{"compound": "Be2Ir4GaAl", "space_group": "R-3m", "system": "(0001)-plane biaxial strain: -0.8%", "method": "DFT-PBEsol", "DOS within ~0.2 eV of EF [states/eV per atom]": 0.266, "energy relative to the unstrained structure [meV/atom]": 2.205, "average in-plane stress (σxx + σyy)/2 (tensile > 0) [GPa]": -3.516}